Calculated properties

In experiments on Al0.5In0.5N (alloy, wurtzite, P63mc), the optical gap is 2.56 eV (film, sputtered on sapphire, degenerate n-type 10^20-10^21 cm-3, Burstein-Moss shifted). GLLB-SC gives AlInN2 in No. 156 (-2% equibiaxial strain in (11-20)) a theoretical lowest direct band-gap energy E_dir of 2.145 eV.